Simulation summary

Crystal; Symmetry; System; Functional; Remark; Result
trigonal PtSSe; P3m1, #156; atomically thin sheet, 2L; rev-vdW-DF2; -; computed E_g (direct) 0.925 eV
hexagonal MgY; P-6m2, #187; neutral interstitial C, 24-atom simulation cell; PBE+D3(BJ)-ATM+SOC; doubtful: the cells may differ in a second way, such as a distortion that only some of them made, so their differences needn't come from the stated change; near-Fermi-level density of states (DOS, window half-width ≈ 0.4 eV) 1.124 states/eV per atom